DFT results

At the SevenNet-0 (machine-learned potential) level, YLaO2H2 (P-4m2) (periodic 1/1 multilayer) shows a Hill-averaged shear modulus GH of 53.52 GPa, a VRH Young's modulus of 139.9 GPa, a Poisson's ratio νH in the Hill approximation of 0.308, a longitudinal sound velocity vl (polycrystalline) of 6.037 km s⁻¹, an aggregate shear-wave velocity VS of 3.183 km s⁻¹ and a Debye temperature ΘD from the average sound velocity of 442.6 K.

According to SevenNet-l3i5 (machine-learned potential), Ba2CdCaSe4 (P2/m) has a Hill-averaged shear modulus GH of 14.00 GPa, a VRH Young's modulus of 37.78 GPa, a Poisson's ratio νH in the Hill approximation of 0.349, a longitudinal sound velocity vl (polycrystalline) of 3.459 km s⁻¹, an aggregate shear-wave velocity VS of 1.666 km s⁻¹ and a Debye temperature ΘD from the average sound velocity of 178.3 K.

According to GGA-PBEsol, gallium(III) phosphide (Cmc21) has a Hill-averaged shear modulus GH of 52.57 GPa, a VRH Young's modulus of 130.5 GPa, a maximum zone-centre vibrational frequency of the computational cell of 365.8 cm-1, a Poisson's ratio νH in the Hill approximation of 0.242, a longitudinal sound velocity vl (polycrystalline) of 6.088 km s⁻¹ and an aggregate shear-wave velocity VS of 3.554 km s⁻¹. Measurements on GaP (F-43m) find a shear modulus of 56.5 GPa, a Young's modulus of 142 GPa, a Poisson's ratio of 0.31 (single crystal), a longitudinal speed of sound of 6.32 km/s (298 K) and a transverse speed of sound of 3.75 km/s.

According to PET-OMat-S+D3(BJ) (machine-learned potential), Te4Bi3AsSe2 (Cm) has a Hill-averaged shear modulus GH of 19.95 GPa, a VRH Young's modulus of 50.15 GPa and a Poisson's ratio νH in the Hill approximation of 0.257.

At the GGA-PBEsol level, CuScSrTe3 (Cmcm) shows a Hill-averaged shear modulus GH of 21.62 GPa, a VRH Young's modulus of 55.95 GPa, a Poisson's ratio νH in the Hill approximation of 0.294, a longitudinal sound velocity vl (polycrystalline) of 3.518 km s⁻¹, an aggregate shear-wave velocity VS of 1.900 km s⁻¹ and a Debye temperature ΘD from the average sound velocity of 211.1 K.

At the PET-OMAD-S (machine-learned potential) level, Ag2CuNbTe4 (P-42m) shows a Hill-averaged shear modulus GH of 13.11 GPa, a VRH Young's modulus of 33.26 GPa, a second-order elastic constant C11 of 47.47 GPa, a second-order elastic constant C12 of 12.73 GPa, a second-order elastic constant C13 of 11.84 GPa and a second-order elastic constant C33 of 47.31 GPa.

According to PET-MAD-S 1.6 (machine-learned potential), ordered Cs0.5Rb0.5VAs2 (F-43m) has a Hill-averaged shear modulus GH of 3.23 GPa, a VRH Young's modulus of 9.44 GPa, a second-order elastic constant C11 of 47.02 GPa, a second-order elastic constant C12 of 40.55 GPa, a second-order elastic constant C44 of 3.22 GPa and a Poisson's ratio νH in the Hill approximation of 0.463.

At the GGA-PBEsol level, In2MgSr (Fm-3m) shows a Hill-averaged shear modulus GH of 13.53 GPa, a VRH Young's modulus of 36.15 GPa, a second-order elastic constant C11 of 55.02 GPa, a second-order elastic constant C12 of 27.47 GPa, a second-order elastic constant C44 of 13.38 GPa and a Poisson's ratio νH in the Hill approximation of 0.336.

At the PET-OMat-S (machine-learned potential) level, Ru2CuAl3 (Amm2) (remark: doubtful: it relaxed to a cell whose proportions differ from the given one's by over 8%) shows a Hill-averaged shear modulus GH of 56.08 GPa, a VRH Young's modulus of 150.2 GPa, a Poisson's ratio νH in the Hill approximation of 0.339, a longitudinal sound velocity vl (polycrystalline) of 5.760 km s⁻¹, an aggregate shear-wave velocity VS of 2.843 km s⁻¹ and a Debye temperature ΘD from the average sound velocity of 395.9 K.

At the PET-OMAD-S (machine-learned potential) level, VMg4PAs6 (Cm) shows a Hill-averaged shear modulus GH of 10.81 GPa, a VRH Young's modulus of 30.29 GPa, a maximum zone-centre vibrational frequency of the computational cell of 380.1 cm-1, an energy relative to the composition-weighted average of Mg2PAs3 and Mg2VAs3 in their Cmc21 forms of -6.405 meV/atom, a Poisson's ratio νH in the Hill approximation of 0.401 and a longitudinal sound velocity vl (polycrystalline) of 4.296 km s⁻¹.

According to PET-OMat-S (machine-learned potential), Au2Pd3Ca (P6/mmm) has a Hill-averaged shear modulus GH of 42.05 GPa, a VRH Young's modulus of 111.4 GPa, a second-order elastic constant C11 of 150.1 GPa, a second-order elastic constant C12 of 72.25 GPa, a second-order elastic constant C13 of 77.26 GPa and a second-order elastic constant C33 of 216.3 GPa.

At the PET-OMat-S (machine-learned potential) level, Zn5MgS4Se2 (P3m1) shows a Hill-averaged shear modulus GH of 27.75 GPa, a VRH Young's modulus of 72.31 GPa, a second-order elastic constant C11 of 101.8 GPa, a second-order elastic constant C12 of 45.85 GPa, a second-order elastic constant C13 of 34.58 GPa and a second-order elastic constant C33 of 116.9 GPa.

According to HSE06+D3(BJ), Lu2YF3Br6 (C2/m) has a Hill-averaged shear modulus GH of 17.57 GPa, a VRH Young's modulus of 43.45 GPa, a maximum zone-centre vibrational frequency of the computational cell of 523.2 cm-1, an energy relative to the composition-weighted average of YFBr2 and LuFBr2 in their Immm forms of 0.060 meV/atom and a Poisson's ratio νH in the Hill approximation of 0.236.

According to SevenNet-0 (machine-learned potential), Hf3ScC2S2 (P3m1) has a Hill-averaged shear modulus GH of 81.46 GPa, a VRH Young's modulus of 209.0 GPa, a second-order elastic constant C11 of 253.3 GPa, a second-order elastic constant C12 of 89.89 GPa, a second-order elastic constant C13 of 116.0 GPa and a second-order elastic constant C33 of 304.5 GPa.

At the SevenNet-0 (machine-learned potential) level, ordered LaCo2Sb0.5As1.5 (Amm2) shows a Hill-averaged shear modulus GH of 19.36 GPa, a VRH Young's modulus of 53.48 GPa, a maximum zone-centre vibrational frequency of the computational cell of 277.0 cm-1, an energy relative to the composition-weighted average of LaCo2As2 and LaCo2Sb2 in their I4/mmm forms of -6.010 meV/atom, a Poisson's ratio νH in the Hill approximation of 0.381 and a longitudinal sound velocity vl (polycrystalline) of 3.589 km s⁻¹.

At the PET-MAD-S 1.6 (machine-learned potential) level, Al4NP2As (Pmm2) shows a Hill-averaged shear modulus GH of 58.61 GPa, a VRH Young's modulus of 145.4 GPa, a Poisson's ratio νH in the Hill approximation of 0.241, an empirically estimated Vickers hardness of 8.851 GPa, a longitudinal sound velocity vl (polycrystalline) of 7.575 km s⁻¹ and an aggregate shear-wave velocity VS of 4.426 km s⁻¹.

At the PET-OMAD-S (machine-learned potential) level, Mo5Ti2Nb (I4/mmm) shows a Hill-averaged shear modulus GH of 46.77 GPa, a VRH Young's modulus of 130.0 GPa, a second-order elastic constant C11 of 295.2 GPa, a second-order elastic constant C12 of 144.9 GPa, a second-order elastic constant C13 of 147.0 GPa and a second-order elastic constant C33 of 300.7 GPa.

At the MACE-MPA-0 (machine-learned potential) level, MnSn2Te4 (C2/m) shows a Hill-averaged shear modulus GH of 9.90 GPa, a VRH Young's modulus of 26.77 GPa, a Poisson's ratio νH in the Hill approximation of 0.352, a longitudinal sound velocity vl (polycrystalline) of 2.654 km s⁻¹, an aggregate shear-wave velocity VS of 1.268 km s⁻¹ and a Debye temperature ΘD from the average sound velocity of 135.2 K.

At the Stillinger-Weber (force field) level, Zn3Cd3S2Te4 (Cm) shows a Hill-averaged shear modulus GH of 25.98 GPa, a VRH Young's modulus of 68.08 GPa, a Poisson's ratio νH in the Hill approximation of 0.310, a longitudinal sound velocity vl (polycrystalline) of 4.143 km s⁻¹, an aggregate shear-wave velocity VS of 2.173 km s⁻¹ and a Debye temperature ΘD from the average sound velocity of 238.7 K.

According to PET-OMat-S (machine-learned potential), ordered Na2AuP0.5Sb0.5 (Amm2) has a Hill-averaged shear modulus GH of 11.35 GPa, a VRH Young's modulus of 30.04 GPa, a Poisson's ratio νH in the Hill approximation of 0.323, a longitudinal sound velocity vl (polycrystalline) of 2.826 km s⁻¹, an aggregate shear-wave velocity VS of 1.444 km s⁻¹ and a Debye temperature ΘD from the average sound velocity of 166.2 K.

According to MACE-MPA-0 (machine-learned potential), GaRhSr (P4/nmm) has a Hill-averaged shear modulus GH of 21.64 GPa, a VRH Young's modulus of 52.30 GPa, a second-order elastic constant C11 of 78.03 GPa, a second-order elastic constant C12 of 22.45 GPa, a second-order elastic constant C13 of 16.60 GPa and a second-order elastic constant C33 of 30.94 GPa.

At the PET-OMat-S (machine-learned potential) level, Ag2InAu (P4/mmm) shows a Hill-averaged shear modulus GH of 11.71 GPa, a VRH Young's modulus of 33.29 GPa, a second-order elastic constant C11 of 87.55 GPa, a second-order elastic constant C12 of 60.35 GPa, a second-order elastic constant C13 of 67.56 GPa and a second-order elastic constant C33 of 71.19 GPa.

According to Stillinger-Weber (force field), ZnCd2S2Te (I-4m2) has a Hill-averaged shear modulus GH of 24.68 GPa, a VRH Young's modulus of 65.50 GPa, a second-order elastic constant C11 of 109.0 GPa, a second-order elastic constant C12 of 39.36 GPa, a second-order elastic constant C13 of 47.29 GPa and a second-order elastic constant C33 of 84.65 GPa.

At the Stillinger-Weber (force field) level, Cd4S2SeTe (P-4m2) shows a Hill-averaged shear modulus GH of 30.52 GPa, a VRH Young's modulus of 76.85 GPa, a second-order elastic constant C11 of 91.83 GPa, a second-order elastic constant C12 of 27.67 GPa, a second-order elastic constant C13 of 37.74 GPa and a second-order elastic constant C33 of 88.56 GPa.